DFT results

[r2SCAN] amorphous phase of In-Ga-Zn-O with 1:1:2 cation stoichiometry, O atom (bonded to 2 Ga and 1 Zn at 1.85 to 1.90 Å), pristine, quenched model 7 (remark: such values missed their lab check; a learned potential made the glass): NQCC C_Q for ¹⁷O = 5.37 MHz, ηQ = 0.85
[r2SCAN] amorphous Ga₂O₃, O atom (bonded to 3 Ga; 3.60 Å from the defect) at interstitial H (charge +1; as a hydroxyl; nearest metals Ga at 2.4 Å, Ga at 2.5 Å, Ga at 2.5 Å, Ga at 2.6 Å and Ga at 3.0 Å) (remark: such values missed their lab check; a learned potential made the glass): NQCC C_Q for ¹⁷O = 6.15 MHz, ηQ = 0.21
[HSE06 on r²SCAN geometries] amorphous phase of In-Ga-Zn-O with 3:2:1 cation stoichiometry, O atom (bonded to 2 In, 1 Ga and 1 Zn; 2.84 Å from the defect) at an O vacancy (charge 0; the missing O was bonded to 1 In, 1 Ga and 1 Zn; nearest metals In at 1.8 Å, Ga at 2.5 Å, Zn at 2.6 Å, Zn at 2.7 Å and In at 3.3 Å) (remark: such values missed their lab check; a learned potential made the glass; it may ionize in a larger cell): NQCC C_Q for ¹⁷O = -4.03 MHz
[r2SCAN] amorphous indium gallium oxide with an atomic In:Ga ratio of 1:1, O atom (bonded to 2 In and 1 Ga; 2.24 Å from the defect) at an O vacancy (charge +2; the missing O was bonded to 1 In and 2 Ga; nearest metals In at 2.2 Å, Ga at 2.4 Å, Ga at 2.8 Å, In at 2.9 Å and In at 3.4 Å) (remark: such values missed their lab check; a learned potential made the glass; includes a lasting rearrangement of the glass): NQCC C_Q for ¹⁷O = 4.35 MHz, ηQ = 0.53
[r2SCAN] amorphous phase of In-Ga-Zn-O with 5:1:6 cation stoichiometry, O atom (bonded to 3 In and 1 Zn; 2.98 Å from the defect) at an O vacancy (charge 0; the missing O was bonded to 3 In and 1 Zn; nearest metals Zn at 1.6 Å, In at 2.1 Å, In at 2.3 Å, In at 2.8 Å and In at 2.9 Å) (remark: such values missed their lab check; a learned potential made the glass): NQCC C_Q for ¹⁷O = -2.32 MHz, ηQ = 0.62
[HSE06 on r²SCAN geometries] amorphous phase of In-Ga-Zn-O with 3:1:1 cation stoichiometry, O atom (bonded to 2 In and 1 Zn; to 3 In and 1 Zn without the defect; 2.85 Å from the defect) at an O vacancy holding one H (charge -1; as H on metal; the missing O was bonded to 3 In and 1 Ga; nearest metals Ga at 1.6 Å, In at 1.8 Å, In at 2.3 Å, In at 2.7 Å and In at 3.4 Å) (remark: such values missed their lab check; a learned potential made the glass; metals trap two of the electrons, and in HSE06 such forms are almost never as stable as charge +1): NQCC C_Q for ¹⁷O = 4.40 MHz
[r2SCAN] amorphous gallium zinc oxide with an atomic Ga:Zn ratio of 1:2, O atom (bonded to 1 Ga and 3 Zn; 2.77 Å from the defect) at an O vacancy holding two H (charge 0; as two H on metals; the missing O was bonded to 2 Ga and 1 Zn; nearest metals Zn at 1.7 Å, Ga at 2.3 Å, Ga at 2.3 Å, Zn at 3.4 Å and Ga at 3.4 Å) (remark: such values missed their lab check; a learned potential made the glass): NQCC C_Q for ¹⁷O = -2.49 MHz, ηQ = 0.32
[HSE06 on r²SCAN geometries] amorphous In-Ga-Zn oxide (In:Ga:Zn = 2:1:1), O atom (bonded to 2 Ga and 1 Zn; 2.94 Å from the defect) at interstitial H (charge +1; as a hydroxyl; nearest metals Ga at 2.4 Å, Ga at 2.6 Å, Ga at 2.8 Å, In at 3.1 Å and Zn at 3.1 Å) (remark: such values missed their lab check; a learned potential made the glass; the sign means little, as η is near 1): NQCC C_Q for ¹⁷O = 4.70 MHz
[r2SCAN] amorphous phase of In-Ga-Zn-O with 1:4:1 cation stoichiometry, O atom (bonded to 3 Ga and 1 Zn at 1.89 to 2.19 Å), pristine, quenched model 3 (remark: such values missed their lab check; a learned potential made the glass): NQCC C_Q for ¹⁷O = 2.64 MHz, ηQ = 0.86
[HSE06 on r²SCAN geometries] amorphous In-Ga-Zn oxide (In:Ga:Zn = 1:3:2), O atom (bonded to 1 In and 2 Ga; 3.06 Å from the defect) at an O vacancy holding two H (charge 0; as two H on metals; the missing O was bonded to 1 Ga and 3 Zn; nearest metals Zn at 1.7 Å, Zn at 2.0 Å, Ga at 2.3 Å, Zn at 2.9 Å and Ga at 3.2 Å) (remark: such values missed their lab check; a learned potential made the glass): NQCC C_Q for ¹⁷O = 4.15 MHz
[r2SCAN] amorphous In-Ga-Zn oxide (In:Ga:Zn = 1:3:6), O atom (bonded to 1 In, 1 Ga and 2 Zn; 3.94 Å from the defect) at interstitial H (charge -1; as H on metal; nearest metals Zn at 1.7 Å, Zn at 1.7 Å, Zn at 3.1 Å, Zn at 3.1 Å and Zn at 3.3 Å) (remark: such values missed their lab check; a learned potential made the glass; usually not the lowest form at this charge): NQCC C_Q for ¹⁷O = 2.29 MHz, ηQ = 0.87
[r2SCAN] amorphous gallium zinc oxide with an atomic Ga:Zn ratio of 1:5, O atom (bonded to 2 Ga and 1 Zn; 2.56 Å from the defect) at an O vacancy (charge 0; the missing O was bonded to 1 Ga and 3 Zn; nearest metals Ga at 1.6 Å, Zn at 1.7 Å, Zn at 2.6 Å, Zn at 2.8 Å and Ga at 3.2 Å) (remark: such values missed their lab check; a learned potential made the glass): NQCC C_Q for ¹⁷O = 4.51 MHz, ηQ = 0.72
[HSE06 on r²SCAN geometries] amorphous In-Ga-Zn oxide (In:Ga:Zn = 3:1:2), O atom (neighbours Zn at 2.03 Å (which has 3 O), In at 2.15 Å (5 O), Zn at 2.16 Å (4 O), In at 2.26 Å (5 O); 2.55 Å from the defect) at an O vacancy holding one H (charge -1; as H on metal; the missing O was bonded to 1 In and 3 Zn; nearest metals Zn at 1.7 Å, Zn at 1.9 Å, In at 2.0 Å, Zn at 2.1 Å and Zn at 3.3 Å) (remark: such values missed their lab check; a learned potential made the glass; it may ionize in a larger cell; metals trap two of the electrons, and in HSE06 such forms are almost never as stable as charge +1): NQCC C_Q for ¹⁷O = 4.94 MHz, ηQ = 0.32
[r2SCAN] amorphous phase of In-Ga-Zn-O with 4:1:1 cation stoichiometry, O atom (bonded to 2 In and 1 Zn at 1.94 to 2.13 Å), pristine, quenched model 5 (remark: such values missed their lab check; a learned potential made the glass; the sign means little, as η is near 1): NQCC C_Q for ¹⁷O = 4.82 MHz, ηQ = 0.97
[HSE06 on r²SCAN geometries] amorphous Ga-Zn oxide (Ga:Zn = 5:1), O atom (bonded to 3 Ga; 2.63 Å from the defect) at an O vacancy (charge 0; the missing O was bonded to 3 Ga; nearest metals Ga at 1.4 Å, Ga at 1.6 Å, Ga at 2.6 Å, Ga at 3.3 Å and Ga at 3.3 Å) (remark: such values missed their lab check; a learned potential made the glass; includes a lasting rearrangement of the glass): NQCC C_Q for ¹⁷O = 5.73 MHz
[HSE06 on r²SCAN geometries] amorphous phase of In-Ga-Zn-O with 10:1:1 cation stoichiometry, O atom (bonded to 3 In; 2.89 Å from the defect) at interstitial H (charge +1; as a hydroxyl; nearest metals In at 2.4 Å, In at 2.6 Å, In at 2.7 Å, In at 2.8 Å and In at 3.1 Å) (remark: such values missed their lab check; a learned potential made the glass; the sign means little, as η is near 1): NQCC C_Q for ¹⁷O = 4.70 MHz
[r2SCAN] amorphous indium gallium oxide with an atomic In:Ga ratio of 1:2, O atom (neighbours Ga at 1.82 Å (which has 4 O), Ga at 1.83 Å (4 O), In at 2.55 Å (5 O); 2.4 Å from the defect) at interstitial H (charge -1; as H on metal; nearest metals Ga at 1.8 Å, In at 2.0 Å, In at 2.1 Å, Ga at 3.0 Å and Ga at 3.6 Å) (remark: such values missed their lab check; a learned potential made the glass; usually not the lowest form at this charge): NQCC C_Q for ¹⁷O = 6.21 MHz, ηQ = 0.48
[LAK on r²SCAN geometries] amorphous In-Ga oxide (In:Ga = 2:1), O atom (bonded to 3 In; 2.66 Å from the defect) at an O vacancy (charge +2; the missing O was bonded to 4 In; nearest metals In at 2.3 Å, In at 2.4 Å, In at 2.5 Å, In at 2.8 Å and In at 3.0 Å) (remark: such values missed their lab check; a learned potential made the glass): NQCC C_Q for ¹⁷O = 4.88 MHz
[LAK on r²SCAN geometries] amorphous In-Ga-Zn oxide (In:Ga:Zn = 1:2:1), O atom (bonded to 1 In and 2 Ga; to 1 In, 2 Ga and 1 Zn without the defect; 2.68 Å from the defect) at an O vacancy (charge 0; the missing O was bonded to 2 In, 1 Ga and 1 Zn; nearest metals Zn at 1.7 Å, In at 2.1 Å, In at 2.1 Å, Ga at 2.5 Å and In at 3.3 Å) (remark: such values missed their lab check; a learned potential made the glass): NQCC C_Q for ¹⁷O = 3.58 MHz
[HSE06 on r²SCAN geometries] amorphous InGaZnO₄, O atom (bonded to 1 In, 2 Ga and 1 Zn; to 1 In and 2 Ga without the defect; 3.10 Å from the defect) at an O vacancy with one H 2.3 Å away (charge -1; as H on metal; the missing O was bonded to 1 In and 2 Ga; the metals nearest to the vacant site are Ga at 1.5 Å, Zn at 1.6 Å, Zn at 2.3 Å, Ga at 2.5 Å and Ga at 3.0 Å) (remark: such values missed their lab check; a learned potential made the glass; metals trap two of the electrons, and in HSE06 such forms are almost never as stable as charge +1): NQCC C_Q for ¹⁷O = 3.47 MHz
[LAK on r²SCAN geometries] amorphous phase of In-Ga-Zn-O with 2:1:3 cation stoichiometry, O atom (bonded to 1 In and 3 Zn; 3.08 Å from the defect) at interstitial H (charge -1; as a hydroxyl; nearest metals Zn at 2.3 Å, Zn at 2.3 Å, Zn at 2.5 Å, Zn at 2.6 Å and Zn at 2.8 Å) (remark: such values missed their lab check; a learned potential made the glass; metals trap two of the electrons, and in HSE06 such forms are almost never as stable as charge +1; includes a lasting rearrangement of the glass): NQCC C_Q for ¹⁷O = 1.20 MHz
[LAK on r²SCAN geometries] amorphous In-Ga oxide (In:Ga = 1:5), O atom (bonded to 1 In and 2 Ga; 2.98 Å from the defect) at interstitial H (charge +1; as a hydroxyl; nearest metals Ga at 2.4 Å, Ga at 2.5 Å, Ga at 2.9 Å, In at 3.0 Å and Ga at 3.1 Å) (remark: such values missed their lab check; a learned potential made the glass; includes a lasting rearrangement of the glass): NQCC C_Q for ¹⁷O = 4.36 MHz
[HSE06 on r²SCAN geometries] amorphous phase of In-Ga-Zn-O with 2:3:1 cation stoichiometry, O atom (bonded to 2 In, 1 Ga and 1 Zn; 3.51 Å from the defect) at interstitial H (charge +1; as a hydroxyl; nearest metals Ga at 2.4 Å, Ga at 2.5 Å, Ga at 2.6 Å, In at 2.8 Å and Zn at 2.8 Å) (remark: such values missed their lab check; a learned potential made the glass): NQCC C_Q for ¹⁷O = 5.71 MHz
[HSE06 on r²SCAN geometries] amorphous indium zinc oxide with an atomic In:Zn ratio of 2:1, O atom (bonded to 2 In and 2 Zn at 1.89 to 2.21 Å), pristine, quenched model 4 (remark: such values missed their lab check; a learned potential made the glass): NQCC C_Q for ¹⁷O = -2.05 MHz
[r2SCAN] amorphous indium zinc oxide with an atomic In:Zn ratio of 5:1, O atom (bonded to 4 In; 2.94 Å from the defect) at interstitial H (charge -1; as H on metal; nearest metals In at 1.8 Å, In at 1.9 Å, In at 2.1 Å, Zn at 3.1 Å and In at 3.4 Å) (remark: such values missed their lab check; a learned potential made the glass; the structure isn't a minimum in HSE06; usually not the lowest form at this charge; the sign means little, as η is near 1): NQCC C_Q for ¹⁷O = 2.52 MHz, ηQ = 0.96
[LAK on r²SCAN geometries] amorphous indium zinc oxide with an atomic In:Zn ratio of 1:2, O atom (bonded to 1 In and 2 Zn; 3.70 Å from the defect) at an O vacancy holding one H (charge -1; as H on metal; the missing O was bonded to 2 In and 2 Zn; nearest metals Zn at 1.9 Å, In at 1.9 Å, Zn at 2.4 Å, In at 2.6 Å and Zn at 3.0 Å) (remark: such values missed their lab check; a learned potential made the glass; it may ionize in a larger cell; metals trap two of the electrons, and in HSE06 such forms are almost never as stable as charge +1): NQCC C_Q for ¹⁷O = -2.24 MHz
[LAK on r²SCAN geometries] amorphous indium zinc oxide with an atomic In:Zn ratio of 1:1, O atom (bonded to 2 In and 1 Zn; 3.66 Å from the defect) at interstitial H (charge -1; as a hydroxyl; nearest metals Zn at 2.3 Å, In at 2.5 Å, Zn at 2.5 Å, Zn at 2.7 Å and In at 3.0 Å) (remark: such values missed their lab check; a learned potential made the glass; it may ionize in a larger cell; metals trap two of the electrons, and in HSE06 such forms are almost never as stable as charge +1; includes a lasting rearrangement of the glass): NQCC C_Q for ¹⁷O = 5.13 MHz
[HSE06 on r²SCAN geometries] amorphous gallium zinc oxide with an atomic Ga:Zn ratio of 2:1, O atom (bonded to 3 Ga at 1.87 to 1.96 Å), pristine, quenched model 4 (remark: such values missed their lab check; a learned potential made the glass): NQCC C_Q for ¹⁷O = 5.39 MHz
[r2SCAN] amorphous phase of In-Ga-Zn-O with 5:1:3 cation stoichiometry, O atom (bonded to 4 In; 3.86 Å from the defect) at interstitial H (charge +1; as a hydroxyl; nearest metals In at 2.5 Å, Ga at 2.5 Å, Zn at 2.9 Å, In at 2.9 Å and In at 3.1 Å) (remark: such values missed their lab check; a learned potential made the glass; includes a lasting rearrangement of the glass): NQCC C_Q for ¹⁷O = 1.13 MHz, ηQ = 0.48
[HSE06 on r²SCAN geometries] amorphous gallium zinc oxide with an atomic Ga:Zn ratio of 1:1, O atom (bonded to 2 Ga and 1 Zn at 1.82 to 1.99 Å), pristine, quenched model 8 (remark: such values missed their lab check; a learned potential made the glass; the sign means little, as η is near 1): NQCC C_Q for ¹⁷O = 3.80 MHz
[HSE06 on r²SCAN geometries] amorphous indium zinc oxide with an atomic In:Zn ratio of 1:3, O atom (bonded to 2 In and 2 Zn at 1.99 to 2.21 Å), pristine, quenched model 6 (remark: such values missed their lab check; a learned potential made the glass): NQCC C_Q for ¹⁷O = 3.69 MHz
[HSE06 on r²SCAN geometries] amorphous phase of In-Ga-Zn-O with 2:1:2 cation stoichiometry, O atom (bonded to 2 In and 1 Zn at 1.88 to 2.10 Å), pristine, quenched model 7 (remark: such values missed their lab check; a learned potential made the glass): NQCC C_Q for ¹⁷O = -4.26 MHz